Crystal, Symmetry, System, Theory, Remark, Result
CoAg2Sb8, P-1, -, BEEF-vdW, -, average DOS within approximately ±0.4 eV of the Fermi level 0.475 states/eV per atom
CrCu₂ZnN, P4/mmm, under biaxial strain of -1.5% in the (001) plane, PBEsol, -, volume per atom 11.0 A^3/atom
MgZr₃Ir₂NiIn₂, Amm2, -, r²SCAN, -, average DOS within approximately ±0.2 eV of the Fermi level 0.576 states/eV per atom; polycrystalline shear modulus in the Voigt-Reuss-Hill approximation 48.70 GPa; polycrystalline Young's modulus (Hill) 131.1 GPa; isotropic Poisson ratio (VRH) 0.346; polycrystalline longitudinal sound velocity 4.594 km s⁻¹; transverse sound velocity vt of the polycrystalline aggregate 2.231 km s⁻¹
PbHg₂ZnTe₄, R3m, -, HSE06, -, calculated electronic band gap 0.00 eV
Ru₃Co₂, I4/mmm, [001] axis strained uniaxially by +2.4%, r²SCAN, doubtful: it relaxed to a cell whose proportions differ from the given one's by over 8%, volume per atom 12.7 A^3/atom
WNb₆, I4/mmm, -, PET-OMat-S (machine-learned potential), -, ΔHf 0.00 eV atom⁻¹
C₄H₆O₂Se₂, P1̄, in the unit cell of C₄H₆O₂S₂, PBEsol, doubtful, CBM effective mass 3.26 m_e
Cr₅NiTe₈, P2/m, -, HSE06, doubtful, highest spin moment of any atom 3.494 μB